Compound; Symmetry; Functional; Result
SnSc2P; Cmcm; r2SCAN; "number of electrons in occupied 3d states per Sc atom 1.9; centre of gravity of the occupied Sc 3d states with respect to the Fermi energy -2.11 eV; number of electrons in occupied 5s states per Sn atom 1.4; centre of gravity of the occupied Sn 5s states with respect to the Fermi energy -7.77 eV; number of electrons in occupied 5p states per Sn atom 3.1; centre of gravity of the occupied Sn 5p states with respect to the Fermi energy -2.68 eV"
Au3Co4YO12; Im-3; r2SCAN+U; "O-site field-gradient asymmetry parameter 0.19; abs(CQ) for O 8.20 MHz; highest nuclear quadrupole resonance frequency of oxygen 2.44 MHz"
TlLi2SbCl6; R-3; r2SCAN+rVV10 shifted to the HSE06 gap; "long-wavelength limit of the optical refractive index n∞ 1.94; high-frequency dielectric constant 3.77; RI at 589 nm 2.02; zero-frequency electronic birefringence Δn(0) 0.018; optical birefringence at 589 nm 0.025; Vd 15"
Rb4HCl3; Cmmm; r2SCAN+rVV10; calculated band gap 4.1 eV